* rock-salt PbTe (space group Fm-3m), Re substituting for Pb, 12.5% Re: r2SCAN+SOC (remark: doubtful: the moment doesn't fit the electron count, so bands are partly filled on this k-mesh) cell spin magnetic moment 0.801 μB, maximum site-projected spin moment 0.666 μB, largest magnitude of the atomic orbital moment μL 0.092 μB
* Ti2WGe2 (space group P4/mbm), (101) surface, 12.3 Å film: BEEF-vdW density of states within about 0.2 eV of the Fermi energy 0.633 states/eV per atom
* Cd2Zn3S4Se (space group Imm2): DFT-LDA calculated E_gap 0.95 eV
* PbGa₂O₄ (space group No. 227): DFT-LDA (remark: doubtful: it includes the strain energy of another functional's geometry) formation enthalpy -1.80 eV/atom
* ordered PdIn₀.₇₅Al₀.₂₅ (space group No. 123), substitutional Cd impurity at the In site (CdIn) (next to 1 Al, 5 In and 8 Pd), site fraction 1/12: PET-OMAD-S (machine-learned potential) ΔE_sub 0.02 eV
* MgLaPdSi2 (space group I-4m2): BEEF-vdW density of states within about 0.4 eV of the Fermi energy 0.280 states/eV per atom
* LaAu2GaSi (space group P4/nmm), (100) surface, 8.7 Å film: PET-MAD-S 1.6 (machine-learned potential) specific surface energy 1.15 J m-2
* ZrMoGe (space group No. 62): r2SCAN+SOC (remark: doubtful: it includes the strain energy of another functional's geometry) formation enthalpy -0.65 eV/atom
* PbCdS₂ (space group No. 1), neutral S vacancy (VS) (site 6 of 6), 24-atom supercell, elemental reference states: DFT-LDA (remark: doubtful: it includes the strain energy of another functional's geometry) ΔEf 2.36 eV
* ZnAl2O4 spinel (space group Fd-3m), Sc substituting for Al, 1 in 16: SevenNet-0 (machine-learned potential) ΔE_sub -0.61 eV
* HfTi₂VN₄ (space group No. 99), neutral N vacancy (Vac_N) (next to 1 Hf, 1 Ti and 4 V), 32-atom supercell, elemental reference states: hybrid DFT (HSE06) (remark: doubtful: it includes the strain energy of another functional's geometry) ΔEf 1.40 eV
* calcium pyrovanadate (Ca₂V₂O₇) (space group No. 12): HSE06+BSE Eb (lowest direct exciton) 2.321 eV, lowest bright exciton energy 3.208 eV, BSE refractive index at 589 nm 1.967
* GaSiO₃ (space group No. 162): vdW-DF2 (remark: doubtful: it includes the strain energy of another functional's geometry) formation enthalpy -2.21 eV/atom
* dititanium nitride (Ti₂N) (space group No. 162), (101̄1) slab, film thickness 12.9 Å: DFT (PBEsol) specific surface energy 2.52 J m-2
* SrCu₂O₃ (space group No. 65), substitutional C impurity at the O site (CO) (6-fold site), with 8.33% carbon: hybrid DFT (HSE06) density of states within about 0.4 eV of the Fermi energy 0.242 states/eV per atom
* (110)-oriented Co₃PdNi₂ surface (space group No. 123), film thickness 7.1 Å: HISS (remark: doubtful: the cells may be in different spin or electronic states, so their differences needn't come from the stated change) density of states within about 0.2 eV of the Fermi energy 0.165 states/eV per atom, maximum site-projected spin moment 2.480 μB